gas-phase NbF₃Cl₂ fragmenting into NbF₂Cl₂ and atomic fluorine was studied in r²SCAN-D4//ωB97X-D3(BJ) (remark: not checked against measurements), where its D_0 equals 5.12 eV.
the gas-phase dissociation Ta(NEt)H3 → TaH3 + NEt was studied in PBE0-D3(BJ)//ωB97X-D3(BJ) (remark: not checked against measurements), where its D_0 equals 6.40 eV.
the gas-phase dissociation SnMeI3 → SnI3 + CH3 was studied in B2GP-PLYP-D3(BJ)//ωB97X-D3(BJ) (remark: not checked against measurements), where its D_0 equals 2.54 eV.
Within CCSD(T)//ωB97X-D3(BJ), gas-phase BHCl fragmenting into BH and atomic chlorine (remark: not checked against measurements) is found to have a D_0 of 4.28 eV.
Within ωB97M-V//ωB97X-D3(BJ), the gas-phase dissociation SiMe3(OiPr) → SiMe3 + OiPr (remark: not checked against measurements) is found to have a D_0 of 5.16 eV.
Within B2GP-PLYP-D3(BJ)//ωB97X-D3(BJ), the gas-phase dissociation WCl5(PMe3) → WCl4(PMe3) + Cl (remark: not checked against measurements) is found to have a D_0 of 2.80 eV.
the dissociation of gaseous C₂F₃Cl into CFCl and CF₂ (parent molecule: chlorotrifluoroethylene) was studied in r²SCAN-D4//ωB97X-D3(BJ) (remark: not checked against measurements), where its D_0 equals 3.73 eV.
Within PBE0-D3(BJ)//ωB97X-D3(BJ), the gas-phase dissociation RuCl(CO) → RuCl + CO (remark: not checked against measurements; a ground state's spin is unsure) is found to have a D_0 of 2.02 eV.
Within PBE0-D3(BJ)//ωB97X-D3(BJ), the gas-phase dissociation CuH(hfac) → CuH + hfac (hfac: hexafluoroacetylacetonato) (remark: not checked against measurements) is found to have a D_0 of 2.84 eV.
the gas-phase dissociation (CH2SiCl2)2 → C2H4Cl3Si2 (SMILES Cl[Si]1C[Si](Cl)(Cl)C1) + Cl (parent molecule: 1,1,3,3-tetrachloro-1,3-disilacyclobutane) was studied in PBE0-D3(BJ)//ωB97X-D3(BJ) (remark: not checked against measurements), where its D_0 equals 4.66 eV.
gas-phase CH₃CF₂CH₃ fragmenting into CH₃CFCH₃ and atomic fluorine (parent molecule: 2,2-difluoropropane) was studied in PBE0-D3(BJ)//ωB97X-D3(BJ) (remark: not checked against measurements), where its D_0 equals 5.02 eV.
Within r²SCAN-D4//ωB97X-D3(BJ), the dissociation of gaseous FeH₂(CO)₄ into FeH₂(CO)₃ and CO (remark: not checked against measurements) is found to have a D_0 of 2.17 eV.
Within B2GP-PLYP-D3(BJ)//ωB97X-D3(BJ), the gas-phase dissociation MoH4 → MoH3 + H (remark: not checked against measurements) is found to have a D_0 of 2.40 eV.
Within PBE0-D3(BJ)//ωB97X-D3(BJ), the gas-phase dissociation Hf(NH2)2(NMe2)2 → Hf(NH2)(NMe2)2 + NH2 (remark: not checked against measurements) is found to have a D_0 of 4.42 eV.
the gas-phase dissociation Te(NMe2)(OH) → Te(OH) + NMe2 was studied in ωB97M-V//ωB97X-D3(BJ) (remark: not checked against measurements), where its D_0 equals 1.94 eV.
the gas-phase dissociation Ni(C2Me2)(CO)2 → Ni(C2Me2)(CO) + CO (C2Me2: 2-butyne) was studied in PBE0-D3(BJ)//ωB97X-D3(BJ) (remark: not checked against measurements), where its D_0 equals 1.71 eV.
Within PBE0-D3(BJ)//ωB97X-D3(BJ), the gas-phase dissociation Ge(OH)(Me-amd) → Ge(Me-amd) + OH (Me-amd: N,N'-dimethylacetamidinato) (remark: not checked against measurements) is found to have a D_0 of 3.98 eV.
gas-phase OsO₂F fragmenting into OsOF and atomic oxygen was studied in PBE0-D3(BJ)//ωB97X-D3(BJ) (remark: not checked against measurements), where its D_0 equals 6.06 eV.
Within ωB97M-V//ωB97X-D3(BJ), gas-phase XeF₃ fragmenting into XeF₂ and atomic fluorine (remark: not checked against measurements) is found to have a D_0 of 0.19 eV.
Within r²SCAN-D4//ωB97X-D3(BJ), the gas-phase dissociation SiEt(OMe)2 → SiEt(OMe) + OCH3 (remark: not checked against measurements) is found to have a D_0 of 3.42 eV.
the gas-phase dissociation CoH(chd) → Co(chd) + H (chd: 1,3-cyclohexadiene) was studied in ωB97M-V//ωB97X-D3(BJ) (remark: not checked against measurements; a ground state's spin is unsure), where its D_0 equals 3.26 eV.
Within ωB97M-V//ωB97X-D3(BJ), the gas-phase dissociation Zr(tBu)Cl3 → ZrCl3 + tBu (remark: not checked against measurements) is found to have a D_0 of 2.61 eV.
Within B2GP-PLYP-D3(BJ)//ωB97X-D3(BJ), the gas-phase dissociation GaH2(OMe) → GaH(OMe) + H (remark: not checked against measurements) is found to have a D_0 of 3.30 eV.
gas-phase FeH₂(CO)₄ fragmenting into FeH(CO)₄ and atomic hydrogen was studied in B2GP-PLYP-D3(BJ)//ωB97X-D3(BJ) (remark: not checked against measurements), where its D_0 equals 2.68 eV.
gas-phase YBr₂ fragmenting into YBr and atomic bromine was studied in ωB97M-V//ωB97X-D3(BJ) (remark: not checked against measurements), where its D_0 equals 4.17 eV.
Within B2GP-PLYP-D3(BJ)//ωB97X-D3(BJ), the gas-phase dissociation TiF2(OH) → TiF(OH) + F (remark: not checked against measurements) is found to have a D_0 of 6.32 eV.
the gas-phase dissociation Si(NMe2)3(OMe) → Si(NMe2)3 + OCH3 was studied in r²SCAN-D4//ωB97X-D3(BJ) (remark: not checked against measurements), where its D_0 equals 4.80 eV.
the gas-phase dissociation Ta(NtBu)Br2 → TaBr2 + NtBu was studied in ωB97M-V//ωB97X-D3(BJ) (remark: not checked against measurements; a ground state's spin is unsure), where its D_0 equals 6.17 eV.
the gas-phase dissociation GeF2(OH)2 → GeF2(OH) + OH was studied in B2GP-PLYP-D3(BJ)//ωB97X-D3(BJ) (remark: not checked against measurements), where its D_0 equals 4.45 eV.
gas-phase SiHCl₂ fragmenting into SiHCl and atomic chlorine was studied in PBE0-D3(BJ)//ωB97X-D3(BJ) (remark: not checked against measurements), where its D_0 equals 3.53 eV.
the gas-phase dissociation IrCp(CO)(py) → IrCp(py) + CO (py: pyridine) was studied in PBE0-D3(BJ)//ωB97X-D3(BJ) (remark: not checked against measurements), where its D_0 equals 1.36 eV.
the dissociation of gaseous CuCl(CO) into CuCl and CO was studied in B2GP-PLYP-D3(BJ)//ωB97X-D3(BJ) (remark: not checked against measurements), where its D_0 equals 1.92 eV.